First-principles data

Calculations on a shorted metal-ferroelectric-metal structure of Pca2_1 Hf0.5Zr0.5O2(001) with Ta-terminated TaC(111) as top and bottom electrodes (8 cation planes thick, ordered alloy, rock-salt TaC strained to fit the film, abrupt single-domain model, polarization counted from cubic fluorite, polarized from bottom to top, with one O moved from the film's outermost layer into the electrode at the top interface, one per 79 Å², neutral cell, planes counted from the interface that the polarization points away from) with r2SCAN+rVV10 (remark: not checked against measurements; an electrode reconstructed; the defect may be spread over several sites) yield a defect-induced Δ(E_band − E_F) in cation plane 7 of -0.18 eV and a defect-induced Δ(E_band − E_F) in cation plane 8 of -0.07 eV. Calculations on a wurtzite Al0.67Sc0.33N(0001) capacitor with short-circuited Ir(111) electrodes (8 cation planes thick, ordered alloy with zigzag chains of the rarer cation, fcc Ir strained to fit the film, abrupt single-domain model, polarized from bottom to top, with one N vacancy in the outermost layer at the bottom interface, one per 55 Å², neutral cell, planes counted from the interface that the polarization points away from) with r2SCAN+rVV10 (remark: not checked against measurements) yield a defect-induced Δ(E_band − E_F) in cation plane 7 of -0.02 eV and a defect-induced Δ(E_band − E_F) in cation plane 8 of -0.01 eV. Calculations on a ferroelectric Pca2_1 Hf0.5Zr0.5O2(001) film sandwiched between Ta(110) electrodes under short-circuit conditions (8 cation planes thick, ordered alloy, bcc Ta strained to fit the film, abrupt single-domain model, polarization counted from cubic fluorite, polarized from bottom to top, with one O moved from the film's outermost layer into the electrode at the bottom interface, one per 79 Å², neutral cell, planes counted from the interface that the polarization points away from) with r2SCAN+rVV10 (remark: not checked against measurements) yield a defect-induced Δ(E_band − E_F) in cation plane 7 of -0.03 eV and a defect-induced Δ(E_band − E_F) in cation plane 8 of 0.01 eV. Calculations on a shorted thin-film capacitor of wurtzite-structured Al0.67Sc0.33N(0001) with Si-terminated CoSi2(111) as top and bottom electrodes (8 cation planes thick, ordered alloy with zigzag chains of the rarer cation, fluorite-type CoSi2 strained to fit the film, abrupt single-domain model, polarized from bottom to top, with one N vacancy in the outermost layer at the bottom interface, one per 83 Å², neutral cell, planes counted from the interface that the polarization points away from) with r2SCAN+rVV10 (remark: not checked against measurements; an electrode reconstructed) yield a defect-induced Δ(E_band − E_F) in cation plane 7 of 0.04 eV and a defect-induced Δ(E_band − E_F) in cation plane 8 of 0.02 eV. With r2SCAN+rVV10, we obtain for a ferroelectric Pca2_1 ZrO2(001) film sandwiched between Pt(110) electrodes under short-circuit conditions (8 cation planes thick, fcc Pt strained to fit the film, abrupt single-domain model, polarization counted from cubic fluorite, polarized from bottom to top, with one O moved from the film's outermost layer into the electrode at the bottom interface, one per 80 Å², neutral cell, planes counted from the interface that the polarization points away from) (remark: not checked against measurements; the electrode is strained by up to 5.3%; an electrode reconstructed; the defect may be spread over several sites) a defect-induced Δ(E_band − E_F) in cation plane 7 of -0.03 eV and a defect-induced Δ(E_band − E_F) in cation plane 8 of -0.02 eV. Calculations on a wurtzite Al0.67Sc0.33N(0001) capacitor with short-circuited Pt(111) electrodes (8 cation planes thick, ordered alloy with zigzag chains of the rarer cation, fcc Pt strained to fit the film, abrupt single-domain model, polarized from bottom to top, with one N vacancy in the layer of cation plane 6 from the bottom, one per 55 Å², neutral cell, planes counted from the interface that the polarization points away from) with r2SCAN+rVV10 (remark: not checked against measurements) yield a defect-induced Δ(E_band − E_F) in cation plane 7 of -0.46 eV and a defect-induced Δ(E_band − E_F) in cation plane 8 of -0.21 eV.